| compound | space group | functional | electronic DOS in a window of about ±0.2 eV centered on the Fermi energy [states/eV per atom] |
|---|---|---|---|
| MgCuSe2 | Cm | DFT (PBEsol) | 0.586 |